r2SCAN+rVV10 predicts that alpha-SnSe (shear strain of +2.25% between the [100] and [001] directions) has a mean distance to the nearest neighbour of 2.755 Å, a shortest distance from Sn to its first shell of neighbours of 2.751 Å and a longest distance from Sn to its first shell of neighbours of 2.778 Å. DFT (r2SCAN) predicts that monoclinic LiAuH2S2 [Pm, monoclinic] (at 3 GPa) has a hole mass (harmonic mean over directions) of 0.336 m_e.